Computed values

r²SCAN gives Sr2MgAu7 (P-4m2) a density of states at the Fermi level with spin-orbit coupling of 0.46 per eV per atom. r²SCAN+rVV10 predicts that C₂₇H₃₃N₃O₅ (P1) has an average Bader charge of C of 0.27 e, an average Bader charge of H of 0.08 e, an average Bader charge of O of -1.22 e and an average Bader charge of N of -1.31 e. r²SCAN gives Ni₇Mg₄Ge₆ (Im-3m) an elastic constant C11 of 224 GPa, an elastic constant C12 of 69.5 GPa and an elastic constant C44 of 77.9 GPa. r²SCAN predicts that ZrTiAu6 (C2/m) has a density of states at the Fermi level with spin-orbit coupling of 0.48 per eV per atom. r²SCAN shifted to the HSE06 gap gives Nb₂O₂F₃ (C2/c) a RI at 589 nm (34° from the c axis) of 1.78, a refractive index at 589 nm for light polarized along b of 1.91 and a n(589 nm) at 55° from the a axis of 3.44. r²SCAN predicts that Au2Zn3 (P-3m1) has an intensity reflection coefficient at 450 nm of 61 %, an intensity reflection coefficient at 550 nm of 64 %, an intensity reflection coefficient at 633 nm of 61 % and an intensity reflection coefficient at 650 nm of 60 %. r²SCAN predicts that CsNaZn3O4 (Cm) has a V/N of 14.2 Å3/atom. r²SCAN gives ScIn2F6 (P-1) a modulus of rigidity of 21.9 GPa, a Young's modulus of elasticity of 54.7 GPa, a Poisson ratio (ν) of 0.25, a D_calc of 4.61 g cm⁻³, a modulus of hydrostatic compression of 32.4 GPa and a universal anisotropy factor A_U of 3.8. r²SCAN gives Zn₂MgBa (Pnma) a ρλ along the worst axis of 34.1 ×10⁻¹⁶ Ω m². r²SCAN+U predicts that Mg2FeO4 (Fd-3m) has a net magnetization of 0.57 μB per atom. r²SCAN gives BaLiF₄ (P-1) an energy above the ground-state hull of 82 meV per atom, a crystal binding energy relative to isolated atoms of 4.28 eV atom⁻¹ and a D_calc of 4.20 g cm⁻³. r²SCAN predicts that Ta3WRu2 (P4/mmm) has a saturation magnetisation μ_0M_s of 0.037 T and a DOS spin polarization at E_F of 36 %. r²SCAN predicts that Mg2AuZn (Fm-3m) has a density of electronic states at ε_F of 0.27 per eV per atom. r²SCAN+U predicts that Pu₂MnLiO₈ (Cmmm) has a number of electrons in occupied 3d states per Mn atom of 4.8, a DOS-weighted average of E − E_VBM over occupied Mn 3d states of -3.85 eV, a number of electrons in occupied 6d states per Pu atom of 1.5, a DOS-weighted average of E − E_VBM over occupied Pu 6d states of -3.86 eV, a number of electrons in occupied 5f states per Pu atom of 4.7 and a DOS-weighted average of E − E_VBM over occupied Pu 5f states of -2.04 eV. r²SCAN gives GaYLa (Pnma) a ρλ along the worst axis of 73.6 ×10⁻¹⁶ Ω m² and a transport spin polarization of 70 %. r²SCAN predicts that InPtLa₃ (P2₁/m) has a saturation magnetisation μ_0M_s of 0.020 T and a DOS spin polarization at E_F of 0.0 %. r²SCAN predicts that ZrHf₃C₂Se₂ (P3m1) (remark: metallic, and in good metals electrons carry most of the heat) has a K/μ of 1.41, a longitudinal sound velocity of 5.55 km/s, a transverse acoustic velocity of 3.35 km/s, a mean sound velocity v_m of 3.70 km/s, a Debye temperature of 438 K and a minimum lattice thermal conductivity κ_min of 1.1 W/mK. r²SCAN gives ZrHfSr₂As₄ (P2/m) a ρλ along the worst axis of 118 ×10⁻¹⁶ Ω m². r²SCAN+U predicts that CoZnLi₂F₆ (R3) has a distance between the nearest lithium and fluorine atoms of 1.92 Å, a distance between the nearest zinc and fluorine atoms of 1.99 Å and a distance between the nearest cobalt and fluorine atoms of 2.01 Å. r²SCAN predicts that In₂AgZr₂ (C2/m) has a bare intraband plasma frequency ħω_p of 2.78 eV, a minimum unscreened plasma energy over polarizations of 2.45 eV, a lowest volume plasmon energy E_p of 13.36 eV, an opaque-surface solar absorptance α_sol of 43 %, a daylight transmittance of a 10 nm film of 23 % and a bandwidth of hyperbolic dispersion of 0.00 eV. r²SCAN predicts that MnZn₃Se₄ (P-43m) has a formation energy per atom of -0.86 eV atom⁻¹. r²SCAN gives Ga₈Ag₃La₃ (Immm) a K_0 of 77 GPa. r²SCAN+U gives RbUWO6 (Imma) an average Bader charge of Rb of 0.93 e, an average Bader charge of U of 2.90 e, an average Bader charge of W of 3.28 e and an average Bader charge of O of -1.18 e. r²SCAN+rVV10 gives HgMgTe₂ (C2/c) a mean Mg Bader volume of 7.8 Å³, a mean Hg Bader volume of 28.7 Å³ and a mean Te Bader volume of 44.8 Å³.